- orthorhombic BaPdS2(110) covered by hexagonal chromium aluminum carbide (10-10): r²SCAN+rVV10 (remark: this method failed a lab check: work of separation) work of separation W_sep 0.72 J/m^2
- X1-La2SiO5(100) covered by C40 niobium digermanide (10-10): r²SCAN+rVV10 shortest interatomic distance across the interface 2.07 Å, interface dipole potential 1.85 eV
- Fm-3m TaC(100) on P4mm PbTiO3(100): r²SCAN+rVV10 with HSE06 band edges (remark: this method failed a lab check: a barrier's change between two metals on one substrate) Ec − EF at the interface 0.28 eV, EF − Ev at the interface 2.57 eV
- VRh3 on N-terminated diamond(110): r2SCAN meta-GGA interfacial energy σ 6.38 J/m^2
- crystalline Ta3Rh on amorphous zirconia, with 2 interfacial O atoms per nm²: r2SCAN meta-GGA (remark: a learned potential made the glass) work function of the separated electrode 4.736 eV, work of separation with slabs frozen at the interface geometry 3.492 J/m^2
- amorphous hafnium silicate gate dielectric on ML molybdenum disulfide: r²SCAN with hybrid band edges (remark: a learned potential made the glass; this method failed its lab check) conduction band discontinuity (barrier for electrons) 2.387 eV, valence band discontinuity (barrier for holes) 3.086 eV
- Im-3m Cr(110) on P63/mmc BaAgSb(11-20): r²SCAN+rVV10 with HSE06 band edges (remark: this method failed a lab check: a barrier's change between two metals on one substrate) Ec − EF at the interface 0.21 eV, EF − Ev at the interface 0.15 eV
- tetragonal krypton difluoride (112)/cubic barium stannate (110): r²SCAN+rVV10 with HSE06 band edges ΔEv (KrF2 relative to BaSnO3) -1.63 eV, ΔEc (KrF2 relative to BaSnO3) 0.43 eV
- Zr-ended orthorhombic perovskite-type strontium zirconate (101) with a nickel(111) overlayer: r²SCAN+rVV10 interfacial separation 2.09 Å
- film of nickel monophosphide on silicon(111): r²SCAN with HSE06 band edges (remark: this method failed its lab check) Ec − EF at the interface 0.59 eV, EF − Ev at the interface 0.53 eV
- Zn0.75Cd0.25Se0.25Te0.75/Zn0.25Cd0.75S0.4375Te0.5625 heterojunction on a (001) GaSb substrate: HSE06 with spin–orbit coupling ΔEc (Zn0.25Cd0.75S0.4375Te0.5625 relative to Zn0.75Cd0.25Se0.25Te0.75) -0.451 eV, ΔEv (Zn0.75Cd0.25Se0.25Te0.75 relative to Zn0.25Cd0.75S0.4375Te0.5625) 0.233 eV, calculated bandgap of Zn0.75Cd0.25Se0.25Te0.75 1.596 eV, calculated bandgap of Zn0.25Cd0.75S0.4375Te0.5625 1.377 eV
- P4/nmm ZrSiSe(001) on Pnma Bi2S3(100): r²SCAN+rVV10 (remark: this method failed a lab check: work of separation) work of separation W_sep 0.30 J/m^2
- monoclinic alumina(100)/orthorhombic calcium zirconate (010): r²SCAN+rVV10 with HSE06 band edges ΔEv (Al2O3 relative to CaZrO3) 0.14 eV, ΔEc (Al2O3 relative to CaZrO3) 1.14 eV
- film of manganese monosilicide on silicon(001), with Ba segregation: r²SCAN with HSE06 band edges (remark: this method failed its lab check) Ec − EF at the interface 0.35 eV, EF − Ev at the interface 0.77 eV
- film of vanadium dihydride on InGaP2(001): r2SCAN meta-GGA interfacial energy σ 0.77 J/m^2
- monoclinic arsenic triselenide (010) covered by stannite Cu2CdSnTe4(001): r²SCAN+rVV10 work of separation W_sep 0.27 J/m^2, shortest interatomic distance across the interface 2.44 Å, interface dipole potential 0.32 eV
- selenium replacing silicon at the interface between type-B NiSi2(111) and Si(111), areal density 1.95 × 10¹⁴ cm⁻²: r2SCAN meta-GGA (remark: an idealized interface; this method failed its lab check) ΔE (substituting for Si in bulk NiSi2, relative to the main interface site) 1.29 eV
- amorphous Al0.6Sc0.4O1.29N0.14 on monolayer WS2: dielectric-dependent PBE0 (remark: a learned potential made the glass; this method failed its lab check) calculated insulator band gap 5.927 eV
- B2 YAg(110) covered by tetragonal molybdenum dioxide (101): r²SCAN+rVV10 work of separation W_sep 2.87 J/m^2, shortest interatomic distance across the interface 2.12 Å
- Fm-3m HfN(100) on P21/c TaON(11-1): r²SCAN+rVV10 shortest interatomic distance across the interface 2.06 Å, interface dipole potential -2.15 eV
- cubic aluminum arsenide (110)/cubic gallium arsenide (110): HSE06 hybrid DFT ΔEv (AlAs relative to GaAs) -0.55 eV [experiment: the interface of AlAs with GaAs: valence band offset 0.4 eV (in size, (110) face, GaAs grown on AlAs, approximate, XPS)]
- tetragonal tungsten monoboride (001) covered by tetragonal tungsten disilicide (001): r²SCAN+rVV10 work of separation W_sep 4.25 J/m^2, shortest interatomic distance across the interface 1.93 Å, work function difference (WSi2 minus WB) 0.00 eV
- zinc-blende aluminum antimonide (100)/cubic cadmium selenide (100), lattice match 3: r²SCAN+rVV10 ΔEv (AlSb relative to CdSe) 0.81 eV
- NbPt2 on InP(001): r²SCAN with HSE06 band edges (remark: this method failed its lab check) Ec − EF at the interface 0.49 eV, EF − Ev at the interface 0.85 eV